- MgMnCrS4 (space group C2/c): r²SCAN shifted to the HSE06 gap refractive index at long wavelengths 3.20, electronic permittivity 10.2, refractive index at 589 nm 2.78, birefringence at long wavelengths 0.455, birefringence at 589 nm 0.563, onset of direct absorption at 1 per μm 0.92 eV
- Tl₂GeSe₂S (space group C2/m): r²SCAN+rVV10 shifted to the HSE06 gap refractive index at long wavelengths 2.85, electronic permittivity 8.14, refractive index at 589 nm 3.43, birefringence at long wavelengths 0.285, birefringence at 589 nm 0.657, onset of direct absorption at 1 per μm 2.14 eV
- Ba₂InF₈ (space group C2/m): r²SCAN shifted to the HSE06 gap refractive index at long wavelengths 1.65, electronic permittivity 2.71, refractive index at 589 nm 2.00, birefringence at long wavelengths 0.124, birefringence at 589 nm 0.647, onset of direct absorption at 1 per μm 1.93 eV
- Sr₅ZrTi₄O₁₅ (space group R3̄m): r²SCAN shifted to the HSE06 gap refractive index at long wavelengths 2.17, electronic permittivity 4.70, refractive index at 589 nm 2.24, birefringence at long wavelengths 0.001, birefringence at 589 nm 0.000, Abbe number 21
- PbF4 (space group I4/mmm): r²SCAN+rVV10 shifted to the HSE06 gap refractive index at long wavelengths 1.67, electronic permittivity 2.78, refractive index at 589 nm 1.70, birefringence at long wavelengths 0.140, birefringence at 589 nm 0.151, Abbe number 30
- potassium lead hexanitronickelate(II) (space group Fm3̄): r²SCAN+U shifted to the HSE06 gap refractive index at long wavelengths 1.77, electronic permittivity 3.13, refractive index at 589 nm 1.81, Abbe number 23, onset of direct absorption at 1 per μm 3.38 eV, calculated onset above band gap 0.13 eV
- SrPt(PO4)2 (space group C2/c): r²SCAN shifted to the HSE06 gap refractive index at long wavelengths 1.86, electronic permittivity 3.45, refractive index at 589 nm 1.90, birefringence at long wavelengths 0.074, birefringence at 589 nm 0.084, Abbe number 27
- CdCoSnO₄ (space group Imma): r²SCAN+U shifted to the HSE06 gap refractive index at long wavelengths 2.00, electronic permittivity 4.00, refractive index at 589 nm 2.07, birefringence at long wavelengths 0.048, birefringence at 589 nm 0.054, onset of direct absorption at 1 per μm 3.07 eV
- Ba2TmSbO6 (space group Fm-3m): r²SCAN shifted to the HSE06 gap (remark: 4f levels left out) refractive index at long wavelengths 1.93, electronic permittivity 3.73, refractive index at 589 nm 1.96, Abbe number 48, onset of direct absorption at 1 per μm 6.04 eV, calculated onset above band gap 0.51 eV
- Cs₄Rb₃KBr₈ (space group R3̄m): r²SCAN+rVV10 shifted to the HSE06 gap refractive index at long wavelengths 1.62, electronic permittivity 2.61, refractive index at 589 nm 1.64, birefringence at long wavelengths 0.002, birefringence at 589 nm 0.003, Abbe number 38
- K₄ZnO₃ (space group P1̄): r²SCAN shifted to the HSE06 gap refractive index at long wavelengths 1.70, electronic permittivity 2.90, refractive index at 589 nm 1.75, birefringence at long wavelengths 0.042, birefringence at 589 nm 0.058, Abbe number 19
- Na₃NiRh₃S₈ (space group R3̄m): r²SCAN shifted to the HSE06 gap refractive index at long wavelengths 3.15, electronic permittivity 9.90, refractive index at 589 nm 3.59, birefringence at long wavelengths 0.718, birefringence at 589 nm 1.103, onset of direct absorption at 1 per μm 1.37 eV